First-principles data

formula  method  remark  result
Ta0.7Lu0.3O2.2/4H-SiC  r2SCAN with hybrid band edges  a learned potential made the glass  ΔEv (hole barrier) 2.273 eV
Y0.8Ti0.2O1.6/4H-SiC  r2SCAN with hybrid band edges  a learned potential made the glass  ΔEv (hole barrier) 2.186 eV
crystalline AlTa electrode on Al2O3, with 4.5 O/nm² at the interface  r2SCAN with HSE06 band edges  a learned potential made the glass; doubtful  p-SBH 4.537 eV
Sc0.9La0.1O1.5/GaN  r2SCAN with hybrid band edges  a learned potential made the glass  ΔEv (hole barrier) 1.03 eV
largely disordered Ni3Zr electrode on ZrO2, with 2 O/nm² at the interface  r2SCAN with HSE06 band edges  a learned potential made the glass; doubtful  p-SBH 4.019 eV
Ca0.8Al0.2O1.1/GaN  r2SCAN with hybrid band edges  a learned potential made the glass  ΔEv (hole barrier) 0.921 eV
Ru3Be on amorphous HfO2  r2SCAN with HSE06 band edges  a learned potential made the glass; doubtful  p-SBH 3.632 eV
crystalline Hf3TaC4 electrode on Al2O3, with 4.5 O/nm² at the interface  r2SCAN with HSE06 band edges  a learned potential made the glass; doubtful  p-SBH 4.551 eV
crystalline Ti3NbN4 on amorphous Al2O3 with 4.5 O/nm² between them  r2SCAN with HSE06 band edges  a learned potential made the glass; doubtful  p-SBH 2.816 eV
crystalline RhRu on amorphous ZrO2  r2SCAN with HSE06 band edges  a learned potential made the glass; doubtful  p-SBH 3.256 eV
largely disordered Zr3Pt electrode on HfO2, with 2 O/nm² at the interface  r2SCAN with HSE06 band edges  a learned potential made the glass; doubtful  p-SBH 4.369 eV
crystalline TaAlN2 on amorphous HfSiO4 with 7 O/nm² between them  r2SCAN with HSE06 band edges  a learned potential made the glass; doubtful  p-SBH 4.338 eV
crystalline Ni3Ti electrode on HfO2, with 2 O/nm² at the interface  r2SCAN with HSE06 band edges  a learned potential made the glass; doubtful  p-SBH 3.858 eV
largely disordered Ta3Ba electrode on Al2O3, with 2 O/nm² at the interface  r2SCAN with HSE06 band edges  a learned potential made the glass; doubtful  p-SBH 5.161 eV
crystalline Ti3HfC4 on amorphous HfSiO4 with 7 O/nm² between them  r2SCAN with HSE06 band edges  a learned potential made the glass; doubtful  p-SBH 4.626 eV
crystalline MoTi on amorphous Al2O3 with 7 O/nm² between them  r2SCAN with HSE06 band edges  a learned potential made the glass; doubtful  p-SBH 3.783 eV
largely disordered SrW electrode on HfO2  r2SCAN with HSE06 band edges  a learned potential made the glass; doubtful  p-SBH 4.571 eV
In3Pd electrode on ZrO2  r2SCAN with HSE06 band edges  a learned potential made the glass; doubtful  p-SBH 3.838 eV
crystalline MoTi on amorphous ZrO2  r2SCAN with HSE06 band edges  a learned potential made the glass; doubtful  p-SBH 4.185 eV
crystalline Hf3V electrode on HfO2  r2SCAN with HSE06 band edges  a learned potential made the glass; doubtful  p-SBH 4.303 eV
crystalline W electrode on HfSiO4, with 2 O/nm² at the interface  r2SCAN with HSE06 band edges  a learned potential made the glass; doubtful  p-SBH 4.162 eV
epitaxial ZrO2 on Si(001), with 2 added O atoms  r2SCAN with HSE06 band edges  this method failed its lab check  ΔEv (hole barrier) 3.67 eV; IPE barrier Φe 1.36 eV
Os3Pt electrode on HfO2  r2SCAN with HSE06 band edges  a learned potential made the glass; doubtful  p-SBH 3.191 eV
crystalline NbZrC2 electrode on Al2O3  r2SCAN with HSE06 band edges  a learned potential made the glass; doubtful  p-SBH 4.402 eV
La3Zr electrode on Al2O3  r2SCAN with HSE06 band edges  a learned potential made the glass; doubtful  p-SBH 4.986 eV
Mn3Pt electrode on ZrO2  r2SCAN with HSE06 band edges  a learned potential made the glass; doubtful  p-SBH 3.493 eV
Hf0.7Ta0.3O1.84N0.2/GaN  r2SCAN with hybrid band edges  a learned potential made the glass  ΔEv (hole barrier) 0.796 eV
Hf0.7Si0.3O1.45N0.36/GaN  r2SCAN with hybrid band edges  a learned potential made the glass  ΔEv (hole barrier) -0.006 eV
largely disordered AlMg electrode on HfSiO4, with 7 O/nm² at the interface  r2SCAN with HSE06 band edges  a learned potential made the glass; doubtful  p-SBH 5.038 eV
IrRh electrode on SiO2  r2SCAN with HSE06 band edges  a learned potential made the glass; doubtful  p-SBH 4.529 eV
Ru3Be electrode on ZrO2  r2SCAN with HSE06 band edges  a learned potential made the glass; doubtful  p-SBH 3.546 eV
amorphous LaTaO4 on GaN  r2SCAN with hybrid band edges  a learned potential made the glass  ΔEv (hole barrier) 0.96 eV